Computed values

Calculations on CoPtNi2 (I4/mmm) with EAM (force field) yield an average volume per atom of 11.6 Å3/atom. With HSE, we obtain for an In-for-Si substitution (InSi) in tetragonal CuYSi (P4/nmm, No. 129) (1 out of 8) a substitutional energy of 1.06 eV. With r²SCAN, we obtain for a neutral Ti monovacancy (VTi) (site 1 of 2) in hexagonal Pd12FeTi3 (P-6m2, No. 187) (48-atom host supercell, chemical potentials taken from the elemental phases) (remark: doubtful: it includes the strain energy of another functional's geometry) an E_form of 3.83 eV. With r2SCAN+rVV10+SOC, we obtain for hexagonal Co3CeB2 (P6/mmm, No. 191) an electronic DOS in a window of about ±0.4 eV centered on the Fermi energy of 0.685 states/eV per atom. With vdW-DF, we obtain for a sheet of Zr3S2Se4 (C2/m) (1 layer) (remark: doubtful: it includes the strain energy of another functional's geometry) an enthalpy of formation of -1.49 eV/atom. Calculations on the monoclinic Cu2Pd2Ba3(010) surface (C2/m, No. 12) (6.6 Å slab) with HSE (remark: doubtful: it includes the strain energy of another functional's geometry) yield an E_surf of 0.68 J m⁻². With HSE, we obtain for a (100) film of SrPt2ZnGe (about 9 Å thick (on the ordered crystal's own axes), with Ir for the outermost Pt) (remark: doubtful) an electronic DOS in a window of about ±0.2 eV centered on the Fermi energy of 0.299 states/eV per atom. With GGA-PBEsol, we obtain for the monoclinic La2Si2O7(110) surface (C2/m, No. 12) (11.4 Å slab) an E_surf of 0.80 J m⁻².